DFT results

Formula  System  Method  Remark  Excess activation energy of vacancy-mediated hopping over Ni's own (hop barrier difference less vacancy binding) [eV]
Ni-site Mo in amorphous Ni$_{55}$W$_{45}$  mean over sites  r2SCAN meta-GGA  this method missed its lab check; a learned potential made the glass; only 1 site gave a value; sites were chosen for an easy hop of the host's atom  -0.31
Ni-site Cu in amorphous Ni$_{50}$Ta$_{50}$  mean over sites  r2SCAN meta-GGA  this method missed its lab check; a learned potential made the glass; only 2 sites gave a value; sites were chosen for an easy hop of the host's atom  0.04
Ni-site Mo in amorphous Ni$_{60}$Nb$_{40}$  mean over sites  r2SCAN meta-GGA  this method missed its lab check; a learned potential made the glass; only 1 site gave a value; sites were chosen for an easy hop of the host's atom  -0.09